Simulation summary

According to harmonic transition-state theory on RPBE//rev-vdW-DF2, RuO₃(OH)(a) → RuO₄(a) + H(a) on the Ru(101̄1) facet (remark: a bond is so stretched that an adsorbate may be little more than its pieces; the barrier may be far too high, as the path may not begin at the reactant's lowest pose) has a decadic logarithm of the forward rate coefficient in s⁻¹ at 200 °C of -1.0, a decadic logarithm of the forward rate coefficient in s⁻¹ at 300 °C of 1.5 and a decadic logarithm of the forward rate coefficient in s⁻¹ at 400 °C of 3.3.